DFT results

Crystal, Symmetry, Case, Theory, Remark, Result
CH2 adsorbed on Rh(100), -, -, rev-vdW-DF2, -, "shortest C–Rh bond length between adsorbate and surface 2.07 Å; shortest H–Rh bond length between adsorbate and surface 1.91 Å; r_max(C–H), adsorbate-internal bonds 1.25 Å"
monoclinic zirconium dioxide, -, "F–Mg complex (F_O–Mg_Zr), charge 0, spin 1/2, on the O site with 3 Zr at a mean 2.09 Å, about C1 symmetry, nucleus: Zr with 7 O at 2.05 to 2.25 Å, 2.25 Å from the atom with the most spin", PBEsol on HSE06 geometries, this charge is never the stable one; the isotropic part is numerically unsure by about 3 MHz; the isotropic part lacks core polarization, ⁹¹Zr isotropic hyperfine coupling constant 8.59 MHz
"fluorinated monoclinic HfO2(-111), with 18.3 F per nm²", -, "surface F atom (bonded to Hf; 0.4 Å below the adsorbate-free surface's top heavy atom; one of 2 alike) beside intact adsorbed acetone, coverage 0.76 per nm²", r²SCAN+rVV10, "the surface is metastable, as it has a lower form; a bond of the surface opens", interatomic distance between bonded F and Hf atoms 1.91 Å
clean GaP(110) slab, -, "etch step (*Br)2(*PH)GaBr → the surface without it + GaBr3(g) (GaBr3 leaving; once the site has reacted with 3 HBr), 1.25 nm² surface cell", ωB97M-V//r²SCAN+rVV10, not checked against measurements, E_rxn to the isolated products 1.51 eV
A-lanthana, -, "N substitutional on O (N_O), net magnetization 2 μB (q = +3), 1 μB (q = +2)", HISS, one charge is never the lowest (negative U); this method missed its lab check, charge-state transition level (3+/2+) referenced to the VBM 2.08 eV; charge-state transition level (3+/2+) under the CBM 3.81 eV
Ge(100)-(2×1):H with one H per dimer atom, -, "etch step (*Ge)2GeI2 + HI(g) → (*Ge)GeI3 + *GeH (HI breaking the Ge-Ge back bond; once the site has reacted with 1 HI), 1.28 nm² surface cell", HSE06-D3(BJ)//r²SCAN+rVV10, "its k-points omit Γ, so the gap may be too wide", "computed gap between the highest occupied and lowest unoccupied levels of the thin slab before reaction, including surface states 1.85 eV; slab HOMO energy vs. vacuum before the reaction step -5.37 eV; E_LUMO − E_vac of the slab before reaction -3.52 eV; computed thin-slab energy gap at the reaction saddle point, taking surface states into account 1.07 eV; computed post-reaction thin-slab bandgap (products adsorbed, surface states included) 1.49 eV"
(101) surface of α-cristobalite SiO2 with 4.9 Q³ silanols/nm², -, "band of the O-H stretch of weakly hydrogen-bonded OH bonded to Si (the higher in wavenumber of 2 such; 2 modes per cell) at the reacting site before the step O-SiMe3* + WF6 → O-WF5* + SiMe3F (earlier: SiMe3(NMe2) binds at O-H and loses NMe2 as HNMe2), cell area 1.6 nm²", rev-vdW-DF2, not checked against measurements, IR intensity per cell from the dynamic dipole normal to the surface 1.0 km/mol
CHOH adsorbate on Ir(211) precovered with acetylacetonate (acac) at an areal density of 1.6 nm⁻², -, "1.82 nm² cell, acac: acetylacetonate", rev-vdW-DF2, the layer has a lower arrangement that the search missed; the search may have missed a lower arrangement of the layer, net atoms-in-molecules (AIM) charge of the adsorbate -0.12 e; Δφ on adsorption 0.01 eV; highest harmonic wavenumber of the adsorbate 3344 cm^-1
amorphous Al2O3 with 7.2 F per nm², -, "Si atom (in Cl2HSi; bonded to H and 2 Cl, and to O of the surface) of reacted SiHCl3 (split into Cl2HSi (on O) and Cl (on Al)), coverage 0.90 per nm²", HSE06 ΔSCF on r²SCAN+rVV10 geometries, "not checked against measurements; one small patch, and a learned potential made the glass; the surface is metastable, as it has a lower form; other products may be lower", Si 2p3/2 XPS chemical shift with respect to Si bound to H and 3 Cl in gas-phase SiHCl3 -0.44 eV
β-Si3N4(0001) covered with NH2 (6.0 nm⁻²) and NH (6.0 nm⁻²), -, "band of the torsion of NH2 bonded to Si (mixed with the wag of NH2 bonded to Si; bend of NH bonded to two Si; one mode per cell) at the reacting site after the step N-HfCl(NH2)2* + NH3 → N-Hf(NH2)3* + HCl (earlier: HfCl4 binds at N-H and loses Cl as HCl, then NH3 replaces the grafted group's Cl with NH2, releasing HCl (twice)), cell area 1.5 nm²", rev-vdW-DF2, "such values missed their lab check in r2SCAN+rVV10; the product may have lower forms; less sure, as it couples to atoms that were held", harmonic frequency ω 725 cm^-1
wurtzite GaN, P63mc, "Ca on Ga's site next to Si on Ga's site, charge 0, C1 symmetry, local vibrational mode: the 2nd highest of 9, mainly a stretch of N-Si", r²SCAN, -, squared amplitude of the normalised mass-weighted eigenvector on one N atom at a distance of 1.78 Å from the defect Si 0.62; KE(defect Si)/KE(mode) 0.19
amorphous 2:1:3 indium-gallium-zinc oxide, -, "Ga atom (bonded to 4 O; to 5 O without the defect; 2.41 Å from the defect) at an O vacancy (charge +2; the missing O was bonded to 1 In, 1 Ga and 2 Zn; nearest metals Zn at 2.1 Å, Zn at 2.3 Å, In at 2.4 Å, Ga at 2.4 Å and Zn at 3.3 Å)", r²SCAN, such values missed their lab check; a learned potential made the glass, quadrupole interaction constant C_Q of the ⁷¹Ga nucleus -14.3 MHz; quadrupole asymmetry parameter η 0.88
nickel monoaluminide, Pm-3m, "Ca diffusing by the vacancy mechanism, starting from an Ca_Ni–V_Ni pair, whose minimum-energy arrangement puts Ca on the Al sublattice", r²SCAN, -, Ca magnetic moment in the lowest-energy configuration 0 μ_B; relaxation volume in the lowest-energy state 15.3 Å3; shortest Ca-Ni distance in the lowest-energy state 2.58 Å; shortest Ca-Al distance in the lowest-energy state 2.80 Å
an O vacancy with added 2 H near the interface of HfO2 on GaN(0001), -, "0.8 Å into the amorphous HfO2 from interface 1, the Ga face, (0001), of GaN against HfO2", TASK, one site in one model; one charge is only metastable; the passivant doesn't stay bonded at the defect; includes a wider rearrangement of the stack; the same calculation in HSE06 missed its lab check, "E_t − E_v (+1/0), GaN -0.03 eV"
gas-phase reaction Co(tmeda)Cl2 + O → Co(CH3N(CH2)CH2CH2N(CH3)CH3)Cl2 + OH, -, tmeda: tetramethylethylenediamine, transition-state theory with Eckart tunneling on ωB97M-V//ωB97X-D3(BJ), "not checked against measurements; a far lower saddle may exist; overstated, as the saddle lies below the reactants; the pair may be trapped as a complex", "log10 P_rxn per collision at 100 °C, quartet path, k∞ limit 0.0; log10 P_rxn per collision at 200 °C, quartet path, k∞ limit -0.2; log10 P_rxn per collision at 300 °C, quartet path, k∞ limit -0.6; log10 P_rxn per collision at 400 °C, quartet path, k∞ limit -1.1"
the reaction HCOOH* → COOH* + H* on Ru(0001) precovered with 1.9 (MeCp) per nm², -, 1.59 nm² cell, harmonic transition-state theory on rev-vdW-DF2, this method missed its lab check on clean surfaces' barriers; any barrier to entering the layer is left out, "log10 of the probability of reaction per impinging gas molecule at 300 °C, provided the layer does not block it 0.0"
HCOOH(ads) → COOH(ads) + H(ads) on Mo(321) at a F precoverage of 10.8 nm⁻², -, surface cell area 1.11 nm², r²SCAN+rVV10//rev-vdW-DF2, "not checked against measurements; the layer rearranges into a higher form than its reference, and a lower one may exist", reaction energy for separately adsorbed reactants and products -0.09 eV
amorphous In-Ga-Zn oxide (In:Ga:Zn = 4:1:1), -, "O atom (bonded to 4 In; 2.83 Å from the defect) at an O vacancy (charge 0; the missing O was bonded to 3 In and 1 Zn; nearest metals In at 1.9 Å, In at 2.2 Å, Zn at 2.5 Å, In at 2.6 Å and Ga at 3.2 Å)", LAK on r²SCAN geometries, such values missed their lab check; a learned potential made the glass, ¹⁷O C_Q 2.55 MHz
fivefold site on the (100) surface of ScF3, -, "reaction Sc(OiPr)* + 2 F* → Sc vacancy + ScF2(OiPr)(g) at a top Sc atom (originally bonded to 5 F), 1.62 nm² surface cell", rev-vdW-DF2//r²SCAN+rVV10, not checked against measurements; includes a rearrangement of the surface; the vacancy's form may be peculiar to r2SCAN+rVV10, energy required for desorption of the etch product 5.22 eV
a-InGaZnO4 at a low density of 5.24 g/cm³, -, "O atom (neighbours Ga at 1.83 Å (which has 4 O), In at 2.06 Å (5 O), In at 2.08 Å (6 O); 2.65 Å from the defect) at an O vacancy holding one H (charge -1; as H on metal; the missing O was bonded to 1 In, 1 Ga and 1 Zn; nearest metals Ga at 1.5 Å, Zn at 1.7 Å, In at 2.3 Å, Zn at 3.0 Å and Zn at 3.3 Å)", HSE06 ΔSCF on r²SCAN geometries, "not checked against measurements; a learned potential made the glass; it may ionize in a larger cell; metals trap two of the electrons, and in HSE06 such forms are almost never as stable as charge +1; without the cell's charged background, about 0.2 eV higher per unit of positive charge", XPS chemical shift ΔE_b of the O 1s level relative to its mean in the defect-free film 0.13 eV
amorphous 2:3:1 indium-gallium-zinc oxide, -, "O atom (bonded to 2 In and 1 Ga; 3.26 Å from the defect) at an O vacancy (charge +2; the missing O was bonded to 2 In and 2 Ga; nearest metals Ga at 2.2 Å, In at 2.4 Å, In at 2.5 Å, Ga at 3.0 Å and Ga at 3.3 Å)", LAK on r²SCAN geometries, such values missed their lab check; a learned potential made the glass, ¹⁷O C_Q 4.49 MHz
boron at the symmetric [001] tilt boundary Σ13 (510) of bcc tungsten, -, GB solute coverage = 1.3 atoms nm⁻², PBEsol, the same calculation in r2SCAN missed its lab check, ΔE_seg of the lowest-energy segregation site vs. the most stable bulk W site (negative = favourable) -4.68 eV
amorphous 3:1:1 indium-gallium-zinc oxide, -, "O atom (bonded to 2 In and 1 Ga; 3.82 Å from the defect) at interstitial H (charge -1; as a hydroxyl; nearest metals Zn at 2.3 Å, In at 2.5 Å, Zn at 2.5 Å, In at 2.7 Å and In at 3.0 Å)", r²SCAN, "not checked against measurements; a learned potential made the glass; metals trap two of the electrons, and in HSE06 such forms are almost never as stable as charge +1; without the cell's charged background, about 0.2 eV higher per unit of positive charge; with the core hole its sign may differ", "ΔE_B(O 1s, initial state) with respect to the pristine-film O average -0.61 eV; defect-induced initial-state shift in the O 1s binding energy of the same atom -0.16 eV"
ruthenium aluminide, Pm-3m, "C adatom on the (110) surface, step-site C bonded to 1 edge plus 1 terrace Ru neighbors, non-reconstructed (5 4 -1) slab, steps ∥ [1-11], 10.9 Å terraces, 10.3 Å of step per adsorbate", PBEsol, not checked against measurements; on a coarse k-mesh; may be a saddle, relative energy ΔE with respect to the preferred site at the step 0.77 eV